First-principles data

non-crystalline As40Se40Te20 by r²SCAN (remark: a learned potential made the glass) → static dielectric constant 15.4
amorphous Ge42Te38Se20 by r²SCAN (remark: a learned potential made the glass) → static dielectric constant 21.8
amorphous Si31H27B23N19 at 2.124 g/cm³ by r²SCAN (remark: a learned potential made the glass) → static dielectric constant 9.25
non-crystalline Hf0.78Al0.22O1.45N0.3 by r²SCAN (remark: a learned potential made the glass) → static dielectric constant 18.9
non-crystalline Si0.58Mg0.33Y0.09O0.81N0.54 by r²SCAN (remark: a learned potential made the glass) → static dielectric constant 9.61
non-crystalline Ge28Si10As10Se52 (at.%) by r²SCAN (remark: a learned potential made the glass) → static dielectric constant 12.3
non-crystalline GeO2–Ta2O5–HfO2 (61.2 mol% GeO2, 17.6 mol% Ta2O5, 21.2 mol% HfO2) by r²SCAN (remark: a learned potential made the glass) → static dielectric constant 10.6
non-crystalline HfO2–Y2O3–SrO (79.1 mol% HfO2, 13 mol% Y2O3, 7.9 mol% SrO) by r²SCAN (remark: a learned potential made the glass) → static dielectric constant 19.2
non-crystalline Si0.6La0.24Al0.16O0.57N0.82 by r²SCAN (remark: a learned potential made the glass) → static dielectric constant 12.9
non-crystalline Ge14Se58S28 (at.%) by r²SCAN (remark: a learned potential made the glass) → static dielectric constant 6.59
amorphous B41K28Si22Al9 oxide by r²SCAN (remark: a learned potential made the glass) → static dielectric constant 5.17
non-crystalline La2O3–HfO2–ZrO2 (24.2 mol% La2O3, 41 mol% HfO2, 34.8 mol% ZrO2) by r²SCAN (remark: a learned potential made the glass) → static dielectric constant 23.4